DFT results

RbPb2I4Br (space group I4/mcm) was studied in G₀W₀@r²SCAN, where its calculated E_g,dir − E_g (G0W0, no excitonic effects) equals 0.06 eV.
Within G₀W₀@r²SCAN, CdAs2O6 (space group P-31m) is found to have a calculated E_g,dir − E_g (G0W0, no excitonic effects) of 0.47 eV.
Within G₀W₀@r²SCAN, ZrSnO3 (space group P21/c) is found to have a calculated E_g,dir − E_g (G0W0, no excitonic effects) of 0.11 eV.